Formula	Symmetry	Theory	Result
La12Ni6Al	Im-3	DFT-r2SCAN	Bader partial charge averaged over La sites 0.87 e; Bader partial charge averaged over Ni sites -1.36 e; Bader partial charge averaged over Al sites -1.77 e
Ti4C2As	Cmcm	DFT-r2SCAN	EFG Vzz (C) -0.63 ×10²¹ V/m²; EFG asymmetry (C) 0.41; EFG Vzz (As) -5.78 ×10²¹ V/m²; EFG asymmetry (As) 0.63; As quadrupolar coupling constant CQ (absolute value) 43.5 MHz; highest As NQR frequency 23.1 MHz